{"formula": "ZnV2O6", "sg": "Pbcn", "xc": "r2SCAN", "G [GPa]": 61, "Young's modulus E [GPa]": 163}